Task: estimate the r²SCAN+rVV10 result for a sheet of orthorhombic Sn2SSe (Amm2, No. 38) (2 layers thick) (remark: doubtful).
Answer: orientationally averaged effective hole mass (harmonic average) 0.129 m_e

Task: estimate the DFT-PBEsol result for Al3Ga3AsP5 (Cm).
Answer: orientationally averaged effective hole mass (harmonic average) 0.255 m_e and ΔH_mix relative to AlGaAs2 (Cm) and AlGaP2 (Cm) 1.748 meV per atom